Calculated properties

* PdCd (P4/mmm), r2SCAN structure: r²SCAN with spin–orbit coupling + Boltzmann transport with a constant mean free path (remark: the same calculation in r2SCAN missed its lab check; the mean Hall coefficient's sign depends on the scattering that is assumed) ordinary weak-field Hall coefficient at 295 K (negative if electron-like) (field along a) -0.393 ×10⁻¹⁰ m³/C, ordinary weak-field Hall coefficient at 295 K (negative if electron-like) (field along c) 0.816 ×10⁻¹⁰ m³/C, ordinary weak-field Hall coefficient at 295 K (negative if electron-like) (averaged over directions) 0.010 ×10⁻¹⁰ m³/C
* InTaSe2 (P-6m2), r2SCAN structure: PBEsol + Boltzmann transport with a constant relaxation time (remark: the same calculation in r2SCAN missed its lab check on Hall coefficients for a constant mean free path; the lattice has imaginary phonons at 295 K in one or more functionals; a component's sign depends on the scattering that is assumed) ordinary weak-field Hall coefficient at 295 K (negative if electron-like) (field along a) 3.59 ×10⁻¹⁰ m³/C, ordinary weak-field Hall coefficient at 295 K (negative if electron-like) (field along c) -4.43 ×10⁻¹⁰ m³/C, ordinary weak-field Hall coefficient at 295 K (negative if electron-like) (averaged over directions) 0.915 ×10⁻¹⁰ m³/C
* molybdenum borosilicide (Mo5SiB2) (No. 140), r2SCAN-relaxed structure: r²SCAN with spin–orbit coupling + Boltzmann transport with a constant mean free path (remark: the same calculation in r2SCAN missed its lab check) ordinary weak-field Hall coefficient at 295 K (negative if electron-like) (field along a) -0.247 ×10⁻¹⁰ m³/C, ordinary weak-field Hall coefficient at 295 K (negative if electron-like) (field along c) -0.840 ×10⁻¹⁰ m³/C, ordinary weak-field Hall coefficient at 295 K (negative if electron-like) (averaged over directions) -0.445 ×10⁻¹⁰ m³/C
* yttrium rhodium silicide (Y2RhSi3) (No. 194), r2SCAN-relaxed structure: r²SCAN with spin–orbit coupling + Boltzmann transport with a constant relaxation time (remark: the same calculation in r2SCAN missed its lab check on Hall coefficients for a constant mean free path) ordinary weak-field Hall coefficient at 295 K (negative if electron-like) (field along a) 3.11 ×10⁻¹⁰ m³/C, ordinary weak-field Hall coefficient at 295 K (negative if electron-like) (field along c) 29.9 ×10⁻¹⁰ m³/C, ordinary weak-field Hall coefficient at 295 K (negative if electron-like) (averaged over directions) 12.0 ×10⁻¹⁰ m³/C
* lutetium tritelluride (LuTe3) (No. 63), r2SCAN cell and atomic positions, with b > c > a: r²SCAN with spin–orbit coupling + Boltzmann transport with a constant relaxation time (remark: the same calculation in r2SCAN missed its lab check on Hall coefficients for a constant mean free path; without dispersion, so weakly bound layers or chains may lie too far apart; so anisotropic that a polycrystal's value can lie far from the mean; numerically unsure, as it hardly conducts in one direction) ordinary weak-field Hall coefficient at 295 K (negative if electron-like) (field along a) -7.54 ×10⁻¹⁰ m³/C, ordinary weak-field Hall coefficient at 295 K (negative if electron-like) (field along b) 0.574 ×10⁻¹⁰ m³/C, ordinary weak-field Hall coefficient at 295 K (negative if electron-like) (field along c) -14.6 ×10⁻¹⁰ m³/C, ordinary weak-field Hall coefficient at 295 K (negative if electron-like) (averaged over directions) -7.18 ×10⁻¹⁰ m³/C
* θ-CuGa2: PBEsol + Boltzmann transport with electron-phonon scattering (remark: the same calculation in r2SCAN missed its lab check on Hall coefficients for a constant mean free path) ordinary weak-field Hall coefficient at 295 K (negative if electron-like) (field along a) -0.837 ×10⁻¹⁰ m³/C, ordinary weak-field Hall coefficient at 295 K (negative if electron-like) (field along c) -0.072 ×10⁻¹⁰ m³/C, ordinary weak-field Hall coefficient at 295 K (negative if electron-like) (averaged over directions) -0.582 ×10⁻¹⁰ m³/C, phonon-limited Hall mobility at 295 K (from the means over directions) 8.5 cm²/(V s)
* intermetallic Os4Al13 (No. 12), structure optimized with r2SCAN, axes chosen so that a > c > b: HSE06 + Boltzmann transport with a constant mean free path (remark: the same calculation in r2SCAN missed its lab check; so anisotropic that a polycrystal's value can lie far from the mean) ordinary weak-field Hall coefficient at 295 K (negative if electron-like) (averaged over directions) 8.42 ×10⁻¹⁰ m³/C
* intermetallic ScOs2 (No. 194), r2SCAN-relaxed structure: r²SCAN with spin–orbit coupling + Boltzmann transport with a constant relaxation time (remark: the same calculation in r2SCAN missed its lab check on Hall coefficients for a constant mean free path; a component's sign depends on the scattering that is assumed; so anisotropic that a polycrystal's value can lie far from the mean) ordinary weak-field Hall coefficient at 295 K (negative if electron-like) (field along a) 0.234 ×10⁻¹⁰ m³/C, ordinary weak-field Hall coefficient at 295 K (negative if electron-like) (field along c) -2.60 ×10⁻¹⁰ m³/C, ordinary weak-field Hall coefficient at 295 K (negative if electron-like) (averaged over directions) -0.711 ×10⁻¹⁰ m³/C
* LaRh2Ge2 (I4/mmm), r2SCAN structure: r²SCAN + Boltzmann transport with a constant relaxation time (remark: this method missed its lab check on Hall coefficients for a constant mean free path; a component's sign depends on the scattering that is assumed; so anisotropic that a polycrystal's value can lie far from the mean) ordinary weak-field Hall coefficient at 295 K (negative if electron-like) (field along a) 4.89 ×10⁻¹⁰ m³/C, ordinary weak-field Hall coefficient at 295 K (negative if electron-like) (field along c) 2.59 ×10⁻¹⁰ m³/C, ordinary weak-field Hall coefficient at 295 K (negative if electron-like) (averaged over directions) 4.12 ×10⁻¹⁰ m³/C
* nickel germanide (Ni5Ge3) (No. 15), structure relaxed with r2SCAN, axes chosen so that a > b > c: r²SCAN with spin–orbit coupling + Boltzmann transport with a constant mean free path (remark: the same calculation in r2SCAN missed its lab check) ordinary weak-field Hall coefficient at 295 K (negative if electron-like) (averaged over directions) 0.578 ×10⁻¹⁰ m³/C
* L12 YPd3 (No. 221), r2SCAN-relaxed structure: LAK + Boltzmann transport with a constant mean free path (remark: the same calculation in r2SCAN missed its lab check) ordinary weak-field Hall coefficient at 295 K (negative if electron-like) 1.33 ×10⁻¹⁰ m³/C
* AgInSe2 (R-3m), r2SCAN structure: PBEsol + Boltzmann transport with a constant mean free path (remark: the same calculation in r2SCAN missed its lab check; it has a gap, or nearly one, in some functional, so may be no metal; the lattice has imaginary phonons at 295 K in one or more functionals; the mean Hall coefficient's sign depends on the scattering that is assumed) ordinary weak-field Hall coefficient at 295 K (negative if electron-like) (field along a) 10.7 ×10⁻¹⁰ m³/C, ordinary weak-field Hall coefficient at 295 K (negative if electron-like) (field along c) 11.4 ×10⁻¹⁰ m³/C, ordinary weak-field Hall coefficient at 295 K (negative if electron-like) (averaged over directions) 10.9 ×10⁻¹⁰ m³/C